Calculations on Ni$_{7}$P$_{4}$Pr$_{2}$ [Pmn2$_{1}$] with DFT-r2SCAN yield an energy of formation of -0.9 eV/atom. With DFT-r2SCAN, we obtain for AmCu$_{2}$O$_{7}$Sr$_{2}$Tl [Pmm2] an energy of formation of -2.0 eV/atom. With DFT-r2SCAN, we obtain for Ir$_{3}$Si$_{2}$Y$_{3}$ [Pnma] an energy of formation of -1.1 eV/atom. Calculations on tunisite (NaCa$_{2}$Al$_{4}$(CO$_{3}$)$_{4}$(OH)$_{8}$Cl) with r2SCAN+rVV10 yield an energy of formation of -2.1 eV/atom.